First-principles data

crystal & symmetry & functional & tuned short-range Fock exchange fraction α [%] & spread of the Wannier function used for tuning [Å²] \\
\hline
Pb$_{3}$GeO$_{5}$ & P1, triclinic & an optimally tuned hybrid (PBE-based) & 22.7 & 1.06 \\
LuBiTa$_{2}$O$_{8}$ & P2, monoclinic & an optimally tuned hybrid (PBE-based) & 22.8 & 1.08 \\
Sr14(O2)15 & P-1 & an optimally tuned hybrid (PBE-based) & 36.7 & 1.89 \\
CsLuS$_{2}$ & P6$_{3}$/mmc, hexagonal & an optimally tuned hybrid (PBE-based) & 32.0 & 2.64 \\